MACE-MPA-0+D3(BJ) (machine-learned potential) gives Cs2SrMg2S4 in C2/m, #12 (+0.8% (001) biaxial strain) a minimum optical phonon frequency ω_min at the Γ point (imaginary modes negative) of 40.03 cm-1. LDA (VWN) predicts that TiPt2Se6 in P-3m1, #164 (at 2 gigapascals) has a D(E) averaged from about 0.2 eV below to about 0.2 eV above E_F of 0.274 states/eV per atom. r²SCAN predicts that ZrNb3C3 in R3m, #160 has a ΔH_f of -0.66 eV atom⁻¹. LDA predicts that Y2CuAu in Fm-3m, #225 has a D(E) averaged from about 0.2 eV below to about 0.2 eV above E_F of 0.593 states/eV per atom and a Fermi velocity averaged over the Fermi surface of 4.623 10⁵ m/s. r2SCAN+D3(BJ)-ATM predicts that Cs2BiOF5 in I4mm, #107 (remark: without LO-TO splitting) has a maximum zone-center phonon frequency (no LO-TO splitting) of 688 cm-1. PBEsol gives Ba4Hg2BiAsSb2 in Pm, #6 a G_H of 12.59 GPa, a VRH-averaged elastic modulus E of 33.47 GPa, a largest normal-mode wavenumber at the simulation cell's Brillouin-zone center of 155.9 cm-1, a Poisson's ratio ν_H in the Hill approximation of 0.329, a longitudinal sound speed in the polycrystalline material of 2.659 km/s and a transverse acoustic velocity v_T in polycrystalline form of 1.343 km/s. evGW@r2SCAN predicts that KLi2LaP2 in P-3m1, #164 has a calculated lowest direct bandgap of 2.529 eV. GAM gives K3HCl2 in P-3m1, #164 (remark: without LO-TO splitting) a maximum zone-center phonon frequency (no LO-TO splitting) of 600 cm-1.